r2SCAN+rVV10 predicts that the Pt2B(0001)/Au(111) interface has a work of separation W_sep of 3.23 J/m², a shortest nearest-neighbor distance across the interface of 2.89 Å and a Φ(Pt2B) − Φ(Au) of 0.175 eV.

r2SCAN+rVV10 gives the Ti2GaN(0001)/ZrS2(0001) interface (remark: this method failed a lab check: work of separation) a work of separation W_sep of 2.70 J/m².

r2SCAN+rVV10 gives the Pt(111)/NbGa3(101) interface a work of separation W_sep of 4.30 J/m², a shortest nearest-neighbor distance across the interface of 2.33 Å and a Φ(Pt) − Φ(NbGa3) of 1.32 eV.

r2SCAN+rVV10 predicts that the Sr2TiO4(001)/PbF4(001) interface has a work of separation W_sep of 0.937 J/m², a shortest nearest-neighbor distance across the interface of 2.41 Å and an interfacial dipole shift of -4.26 eV.

r2SCAN+rVV10 predicts that Fm-3m TaN(100) on R-3m NaHoS2(10-11) (remark: this method failed a lab check: work of separation) has a work of separation W_sep of 0.922 J/m².

r2SCAN+rVV10 gives the BaI2(100)/SrSb2O6(10-12) interface a work of separation W_sep of 0.847 J/m², a shortest nearest-neighbor distance across the interface of 2.68 Å and an interfacial dipole shift of 1.65 eV.

r2SCAN+rVV10 predicts that the SiGe(110)/NbRuSb(110) interface has a work of separation W_sep of 2.46 J/m² and a shortest nearest-neighbor distance across the interface of 2.47 Å.

r2SCAN+rVV10 gives P-6m2 MoP(0001) on Fd-3m LaPt2(111) a work of separation W_sep of 3.54 J/m², a shortest nearest-neighbor distance across the interface of 2.43 Å and a Φ(MoP) − Φ(LaPt2) of 2.04 eV.

r2SCAN+rVV10 predicts that the Re(0001)/InSe(0001) [P6_3/mmc] interface (remark: this method failed a lab check: work of separation) has a work of separation W_sep of 0.941 J/m².

r2SCAN+rVV10 predicts that Mo(110) on a tetragonal zirconia-structured HfO2(101) substrate (remark: this method failed a lab check: a work of adhesion's change between two substrates) has a work of separation W_sep of 1.87 J/m², a work of adhesion (limited to the metal's work of cohesion) of 1.87 J/m² and an angle of contact of 116 °.

r2SCAN+rVV10 gives double-layer SiSb2Te4 (remark: this method failed a lab check: work of separation) an ideal work of separation of 0.343 J/m².

r2SCAN+rVV10 predicts that the VRh3(111)/SrSb2O6(11-20) interface (remark: this method failed a lab check: work of separation) has a work of separation W_sep of 2.92 J/m².

r2SCAN+rVV10 gives Pm-3m CsPbCl3(100) on I-42d CuInS2(110), fit 2 a work of separation W_sep of 0.488 J/m², a shortest nearest-neighbor distance across the interface of 2.45 Å and an interfacial dipole shift of -0.974 eV.

r2SCAN+rVV10 predicts that the LaSb(100)/IrO2(100) interface, coincidence cell 3 has a work of separation W_sep of 2.60 J/m², a shortest nearest-neighbor distance across the interface of 2.06 Å and a Φ(LaSb) − Φ(IrO2) of -2.33 eV.

r2SCAN+rVV10 predicts that P63/mmc TaS2(0001) on P212121 BaGeO3(001) (remark: this method failed a lab check: work of separation) has a work of separation W_sep of 0.341 J/m².

r2SCAN+rVV10 gives P63mc ZnO(10-10) on F-43m SiC(110), fit 3 a work of separation W_sep of 3.06 J/m², a shortest nearest-neighbor distance across the interface of 1.69 Å and an interfacial dipole shift of -1.17 eV.

r2SCAN+rVV10 predicts that the TlI(010)/rhombohedral Al2O3(01-12) interface has a work of separation W_sep of 0.528 J/m², a shortest nearest-neighbor distance across the interface of 2.75 Å and an interfacial dipole shift of -0.637 eV.

r2SCAN+rVV10 predicts that Ag(111) on a ZrO2-ended BaZrO3(001) substrate (remark: this method failed a lab check: a work of adhesion's change between two substrates) has a work of separation W_sep of 0.820 J/m², a work of adhesion (limited to the metal's work of cohesion) of 0.817 J/m² and an angle of contact of 110 °.

r2SCAN+rVV10 predicts that Cd(0001) on a Na2O(111) substrate (remark: this method failed a lab check: a work of adhesion's change between two substrates) has a work of separation W_sep of 0.510 J/m², a work of adhesion (limited to the metal's work of cohesion) of 0.505 J/m² and an angle of contact of 84.3 °.

r2SCAN+rVV10 gives the ZnSiAs2(110)/GdGaO3(001) interface, coincidence cell 2 a work of separation W_sep of 1.58 J/m², a shortest nearest-neighbor distance across the interface of 1.72 Å and an interfacial dipole shift of 1.29 eV.

r2SCAN+rVV10 predicts that the SrF2(111)/Ba4Ta2O9(0001) interface has a work of separation W_sep of 0.214 J/m², a shortest nearest-neighbor distance across the interface of 2.74 Å and an interfacial dipole shift of 0.227 eV.

r2SCAN+rVV10 predicts that the hexagonal BN(0001)/cubic GeTe(100) interface, coincidence cell 3 has a work of separation W_sep of 0.258 J/m², a shortest nearest-neighbor distance across the interface of 3.41 Å and an interfacial dipole shift of -0.187 eV.

r2SCAN+rVV10 gives the TbTe(100)/GaAs(110) interface (remark: this method failed a lab check: work of separation) a work of separation W_sep of 0.972 J/m².

r2SCAN+rVV10 gives the Y2C(10-14)/BiOF(001) interface (remark: this method failed a lab check: work of separation) a work of separation W_sep of 1.49 J/m².